Calculations on Lu₂Co₃O₇ (space group Pnnm) with r²SCAN yield a density of 7.64 g/cm3, an energy relative to the most stable decomposition products of 143 meV per atom and a crystal binding energy relative to isolated atoms of 5.82 eV per atom.
Calculations on MgPdTeO₆ (space group Pnc2) with r²SCAN yield a density of 6.13 g/cm3, an energy relative to the most stable decomposition products of 38 meV per atom and a crystal binding energy relative to isolated atoms of 4.10 eV per atom.
With r2SCAN+rVV10, we obtain for ordered Hg₀.₅Cd₀.₅Te (space group I4̄2m) a density of 6.84 g/cm3, an energy relative to the most stable decomposition products of 55 meV per atom and a crystal binding energy relative to isolated atoms of 2.05 eV per atom.
Calculations on Ba₂PdGeSi₂ (space group P2₁) with r2SCAN+rVV10 yield a density of 5.52 g/cm3, an energy relative to the most stable decomposition products of 60 meV per atom, a crystal binding energy relative to isolated atoms of 4.40 eV per atom and a density of states at the Fermi energy of 0.46 per eV per atom.
Calculations on Ag2TeO4 (space group Fd-3m) with r²SCAN yield a density of 6.55 g/cm3, an energy relative to the most stable decomposition products of 110 meV per atom, a crystal binding energy relative to isolated atoms of 3.34 eV per atom and a density of states at the Fermi energy of 0.02 per eV per atom.
With r²SCAN, we obtain for LiMgZnBeScSe₅ (space group Pm) a density of 4.28 g/cm3 and a crystal binding energy relative to isolated atoms of 3.85 eV per atom.
When NaAlO2 (β, Pna21) is measured, the density is 2.74 g/cm³. With r2SCAN+rVV10, we obtain for NaAlO2 (space group Pnma) a density of 2.96 g/cm3, an energy relative to the most stable decomposition products of 41 meV per atom and a crystal binding energy relative to isolated atoms of 5.44 eV per atom.
With r2SCAN+rVV10, we obtain for Cs₂WO(O₂)F₄ (space group P1̄) a density of 5.45 g/cm3, an energy relative to the most stable decomposition products of 65 meV per atom and a crystal binding energy relative to isolated atoms of 4.80 eV per atom.